At the EV93 level, MnPd (P4/mmm) (+2% biaxial strain parallel to (001)) (remark: not the ground state) shows a computed bandgap energy of 0.00 eV.
According to DFT (PBEsol), SrSnZnSb2 (Cmc21) has a spectral reflectance at 589 nm of 58.24 %, an index of refraction n for 589 nm light of 4.106, an extinction coefficient k at 589 nm of 3.642, an index of refraction n for 193 nm light of 0.557 and an extinction coefficient k at 193 nm of 2.086.
At the GLLB-SC level, Sr2CaGa2P4 (P1) (+1.5% uniaxial strain parallel to [100]) shows a computed smallest valence-to-conduction band gap at the same k-point of 2.401 eV.
At the DFT (r2SCAN) level, SrGaSiH (P3m1) (remark: without LO-TO splitting) shows a top zone-centre optical mode of 1173 1/cm.